DFT results

Calculations on a cobalt dopant on a ruthenium site (next to 4 Mo, 4 Ni and 4 Ru) in MoRu4Ni3 (Pmm2) (1 out of 16) with DFT (LDA) (remark: doubtful: it includes the strain energy of another functional's geometry) yield a substitution energy E_sub of 0.0 eV.